Simulation summary

[r2SCAN+rVV10] bare m-HfO2(001) surface, surface Hf atom (bonded to 6 O; 0.8 Å below the adsorbate-free surface's top heavy atom) beside intact adsorbed pyridine, coverage 0.95 per nm² (remark: the surface is metastable, as it has a lower form; a bond of the surface opens): min. Hf-O bond distance = 2.01 Å, maximum Hf–O bond length = 2.28 Å